First-principles data

acetic acid adsorbed on bare Si0.5Ge0.5(100), with buckled dimers (p(2×2)), coverage 0.82 per nm², intact by ωB97M-V//r2SCAN+rVV10 (remark: the same calculation in r2SCAN+rVV10 missed its lab check; one random arrangement of the alloy) → adsorption energy (negative if bound) -1.44 eV
Al(EtCp)(CH3)2 adsorbed on Al-terminated RuAl(100) by optB88-vdW//rev-vdW-DF2 (remark: the same calculation in rev-vdW-DF2 missed its lab check) → adsorption energy (negative if bound) -1.83 eV, formation energy (against Al(s), CH4(g) and H2(g)) 6.16 eV
SiCl₄ on amorphous InGaZnO₄ with 6.9 OH/nm², coverage 0.86 per nm², intact by ωB97M-V//r2SCAN+rVV10 (remark: not checked against measurements; one small patch, and a learned potential made the glass; the surface is metastable, as it has a lower form; at best metastable, as a reacted form is lower in r2SCAN+rVV10) → adsorption energy (negative if bound) -1.36 eV
SiCl2 adsorbed on hydroxylated monoclinic ZrO2(-111), with 4.5 bridging OH per nm², coverage 0.75 per nm², intact by HSE06-D3//r2SCAN+rVV10 (remark: not checked against measurements; a bond of the surface opens) → adsorption energy (negative if bound) -2.90 eV
PH₃/In₀.₅Ga₀.₅As(110) adsorption system with a bare substrate, coverage 0.69 per nm², intact by HSE06-D3//r2SCAN+rVV10 (remark: the same calculation in r2SCAN+rVV10 missed its lab check; the alloy is an ordered stand-in) → adsorption energy (negative if bound) -0.94 eV
NO on free-standing single-layer h-BN, coverage 0.74 per nm², intact by rev-vdW-DF2//r2SCAN+rVV10 (remark: not checked against measurements) → adsorption energy (negative if bound) -0.14 eV
CH2CO adsorbed on Ru(10-15) by rev-vdW-DF2 (remark: this method missed its lab check) → adsorption energy (negative if bound) -2.38 eV, formation energy (against CH4(g), H2O(g) and H2(g)) 1.48 eV
Mo(N(CH3)2)4 adsorbed on Mo(110) by optB88-vdW//rev-vdW-DF2 (remark: the same calculation in rev-vdW-DF2 missed its lab check; some starts fell apart, so it may be short-lived) → adsorption energy (negative if bound) -3.98 eV, formation energy (against Mo(s), CH4(g), NH3(g) and H2(g)) 4.85 eV
HF/a-SiO₂ (dried surface, strained exposed Si, 1.4 free OH nm⁻²), coverage 0.69 per nm², intact by RPA+rSE@PBEsol//r2SCAN+rVV10 (remark: not checked against measurements; one small patch, and a learned potential made the glass; the surface is metastable, as it has a lower form) → adsorption energy (negative if bound) -0.74 eV
W(NtBu)2(NMe2)2 adsorbed on hydroxylated anatase TiO2(001), with 4.7 terminal OH per nm², coverage 0.39 per nm², intact by ωB97M-V//r2SCAN+rVV10 (remark: not checked against measurements; the real surface's reconstruction is left out) → adsorption energy (negative if bound) -2.05 eV
Cp2Ru on a clean Cu(100) surface, coverage 0.99 per nm², intact by vdW-DF2 (remark: the same calculation in r2SCAN+rVV10 missed its lab check) → adsorption energy (negative if bound) -0.48 eV
H2O adsorbed on bare β-Ga2O3(010), coverage 0.73 per nm², intact by ωB97M-V//r2SCAN+rVV10 (remark: the surface is metastable, as it has a lower form) → adsorption energy (negative if bound) -1.65 eV
C2H6 adsorbed on bare Ni(111), coverage 1.20 per nm², intact by vdW-DF2 (remark: the same calculation in r2SCAN+rVV10 missed its lab check) → adsorption energy (negative if bound) -0.21 eV
cyclo[CH(CH3)CH2CH2CH2CH2] adsorbed on Si-terminated ZrSi2(021) (axes c < a < b) by rev-vdW-DF2 (remark: this method missed its lab check) → adsorption energy (negative if bound) -0.50 eV, formation energy (against CH4(g) and H2(g)) 3.50 eV
MgCp2 adsorbed on bare rutile SnO2(110), coverage 0.78 per nm², intact by r2SCAN+rVV10 (remark: not checked against measurements; partly dissociated, with a bond stretched by over 18%; depends on the slab's thickness) → adsorption energy (negative if bound) -3.40 eV
CH2CO adsorbed on Rh(211) by r2SCAN+rVV10//rev-vdW-DF2 (remark: the same calculation in rev-vdW-DF2 missed its lab check; the slab's lower magnetic state isn't used) → adsorption energy (negative if bound) -2.48 eV, formation energy (against CH4(g), H2O(g) and H2(g)) 1.81 eV
WO₂I_ads on tungsten (110) by RPBE//rev-vdW-DF2 (remark: the same calculation in rev-vdW-DF2 missed its lab check; some starts fell apart, so it may be short-lived) → adsorption energy (negative if bound) -3.82 eV, formation energy (against W(s), HI(g), H2O(g) and H2(g)) -2.48 eV
otherwise bare TiN(100) slab with adsorbed methanol, coverage 0.86 per nm², intact by vdW-DF2 (remark: the same calculation in r2SCAN+rVV10 missed its lab check; the program warned about an electronic state) → adsorption energy (negative if bound) -0.69 eV
ZrCp(NMe2)3 adsorbed on Si(100)-(2×1), with one H on each dimer atom, coverage 0.85 per nm², intact by r2SCAN+rVV10 (remark: not checked against measurements) → adsorption energy (negative if bound) -0.68 eV
Hf(NEtMe)4 adsorbed on bare CoSi2(111), ending in a Si-Co-Si trilayer, coverage 0.91 per nm², intact by rev-vdW-DF2 (remark: not checked against measurements) → adsorption energy (negative if bound) -3.08 eV
acetone adsorbed on bare monoclinic WO3(001), coverage 0.92 per nm², intact by r2SCAN+rVV10 → adsorption energy (negative if bound) -1.40 eV
SiO on the Si-terminated PtSi(011) surface (axes b < a < c) by RPBE//rev-vdW-DF2 (remark: the same calculation in rev-vdW-DF2 missed its lab check) → adsorption energy (negative if bound) -2.00 eV, formation energy (against H2O(g), SiH4(g) and H2(g)) -0.64 eV
SiH2Cl2 adsorbed on hydroxylated hexagonal La2O3(0001), with 10.0 OH per nm², coverage 0.83 per nm², intact by rev-vdW-DF2//r2SCAN+rVV10 (remark: not checked against measurements; partly dissociated, with a bond stretched by over 18%; one of several forms of this termination; the surface is metastable, as it has a lower form; at best metastable, as a reacted form is lower in r2SCAN+rVV10; a bond of the surface opens) → adsorption energy (negative if bound) -1.82 eV
Sn(NMe2)4 adsorbed on fluorinated monoclinic HfO2(001), with 7.6 bridging F per nm², coverage 0.95 per nm², intact by RPBE-D3//r2SCAN+rVV10 (remark: not checked against measurements; one of several forms of this termination; the surface is metastable, as it has a lower form) → adsorption energy (negative if bound) -2.28 eV
Al(CH3)3 adsorbed on Al-terminated θ-CuAl2(001) precovered with 2.2 hfac per nm², 1.83 nm² cell, hfac: hexafluoroacetylacetonate by rev-vdW-DF2 (remark: this method missed its lab check on clean surfaces; the layer rearranges into a lower form than its reference; the search may have missed a lower arrangement of the layer) → adsorption energy (negative if bound) -0.60 eV
Ti(NMe2)4 adsorbed on bare bixbyite Y2O3(111), coverage 0.52 per nm², intact by RPBE-D3//r2SCAN+rVV10 (remark: not checked against measurements) → adsorption energy (negative if bound) -2.32 eV
Si(OEt)4 adsorbed on β-Si3N4(0001) with 6.0 OH and 6.0 NH per nm², coverage 0.67 per nm², intact by rev-vdW-DF2//r2SCAN+rVV10 (remark: not checked against measurements; the surface is metastable, as it has a lower form) → adsorption energy (negative if bound) -1.01 eV
Ta(NMe2)5 adsorbed on bare C54-TiSi2(001), coverage 0.64 per nm², intact by r2SCAN+rVV10 (remark: not checked against measurements; the thin slab distorts; the surface is metastable, as it has a lower form; at best metastable, as a reacted form is lower in r2SCAN+rVV10) → adsorption energy (negative if bound) -1.59 eV
CF2 adsorbed on bare wurtzite ZnO(10-10), coverage 0.75 per nm², intact by HSE06-D3//r2SCAN+rVV10 (remark: not checked against measurements; a bond of the surface opens) → adsorption energy (negative if bound) -2.36 eV
AlMe2Cl adsorbed on GaAs(110), with one OH on each top Ga and one H on each top As, coverage 0.74 per nm², intact by rev-vdW-DF2//r2SCAN+rVV10 (remark: not checked against measurements; counts from the monomer, though the vapour can be largely dimers; the surface is metastable, as it has a lower form; at best metastable, as a reacted form is lower in r2SCAN+rVV10) → adsorption energy (negative if bound) -1.75 eV
SiF₃I on Co/Si-terminated CoSi(100) by RPBE//rev-vdW-DF2 (remark: the same calculation in rev-vdW-DF2 missed its lab check) → adsorption energy (negative if bound) -0.04 eV, formation energy (against HF(g), SiH4(g), HI(g) and H2(g)) -4.02 eV
TiCl₄ on θ-TaN(0001) capped by one full layer of NH standing in for the next N layer, coverage 1.12 per nm², intact by r2SCAN+rVV10 (remark: not checked against measurements; an idealized termination) → adsorption energy (negative if bound) -0.92 eV